formula  space group  system  theory  result
strontium hafnium titanium oxide Sr2HfTiO6  Amm2  under biaxial strain of +2% in the (001) plane  SevenNet-0 (machine-learned potential)  volume 13.8 Å³ per atom
WP  P-6m2  -1.5% biaxial strain in the (0001) plane  WC  density of states within about 0.2 eV of the Fermi level 0.357 states/eV per atom; mean Fermi velocity 7.213 10⁵ m/s; energy relative to the unstrained cell 9.014 meV/atom; mean in-plane stress, positive in tension -6.455 GPa